optB88-vdW//rev-vdW-DF2 predicts that the Si2H6* → SiH3SiH2* + H* step on the (211) facet of Rh precovered with 1.7 hfac per nm² (1.78 nm² cell, hfac: hexafluoroacetylacetonate) (remark: the same calculation in rev-vdW-DF2 missed its lab check on clean surfaces' barriers; the layer has a lower arrangement that the search missed; the search may have missed a lower arrangement of the layer; the saddle is mainly another motion than the bond's breaking) has an energy of the transition state relative to the gas-phase reactant of -0.30 eV.
optB88-vdW//rev-vdW-DF2 gives NH3(ads) → NH2(ads) + H(ads) on Me-amd-precovered (1.9 nm⁻²) Ru(0001) (1.59 nm² cell, Me-amd: N,N'-dimethylacetamidinate) (remark: the same calculation in rev-vdW-DF2 missed its lab check on clean surfaces' barriers; any barrier to entering the layer is left out) an energy of the transition state relative to the gas-phase reactant of 0.26 eV.
optB88-vdW//rev-vdW-DF2 predicts that the reaction HCOOH* → CHOH* + O* on Mo(110) precovered with 5.3 I per nm² (1.12 nm² cell) (remark: the same calculation in rev-vdW-DF2 missed its lab check on clean surfaces' barriers; any barrier to entering the layer is left out) has an energy of the transition state relative to the gas-phase reactant of -0.67 eV.
r2SCAN+rVV10//rev-vdW-DF2 predicts that the reaction CH3CH2I* → C2H5* + I* on Ir(111) precovered with 4.8 I per nm² (1.03 nm² cell) (remark: the same calculation in rev-vdW-DF2 missed its lab check on clean surfaces' barriers; any barrier to entering the layer is left out; further bonds break past the saddle) has an energy of the transition state relative to the gas-phase reactant of -0.42 eV.
rev-vdW-DF2 gives AlH(CH3)2* → AlH(CH3)* + CH3* on I-precovered, Al-terminated Al3Ta(110) (5.7 I/nm²) (surface cell area 1.4 nm²) (remark: this method missed its lab check on clean surfaces' barriers; the layer rearranges into a higher form than its reference, and a lower one may exist; any barrier to entering the layer is left out; only an estimate, as no saddle converged; further bonds break past the saddle) an energy of the transition state relative to the gas-phase reactant of -1.16 eV.
RPBE//rev-vdW-DF2 predicts that F–H bond cleavage in HF* on Si-terminated tetragonal MoSi2(112) precovered to 16.9 F per nm² (surface cell area 1.24 nm²) (remark: the layer has a lower arrangement that the search missed; the barrier may be too high, as the path starts above the reactants' lowest state; the surface itself rearranges; the layer rearranges into a higher form than its reference, and a lower one may exist; may include a further rebuilding of the surface) has an energy of the transition state relative to the gas-phase reactant of 1.48 eV and an energy of the transition state less that on the clean surface, both relative to the gas of 1.09 eV.
RPBE//rev-vdW-DF2 gives the elementary step Si2H6* → SiH3SiH2* + H* on the Si termination of NbSi2(10-12) at 16.3 nm⁻² F precoverage (surface cell area 1.53 nm²) (remark: the layer has a lower arrangement that the search missed; the surface itself rearranges; the layer rearranges into a higher form than its reference, and a lower one may exist; may include a further rebuilding of the surface) an energy of the transition state relative to the gas-phase reactant of 2.05 eV.
RPBE//rev-vdW-DF2 gives the reaction RuCp2* → Ru(Cp)* + (Cp)* on Al-terminated RuAl(100) precovered with 3.1 CH3CH(CH2)CH3 per nm² (surface cell area 1.61 nm²) (remark: DFT didn't follow the whole path) an energy of the transition state relative to the gas-phase reactant of 4.40 eV.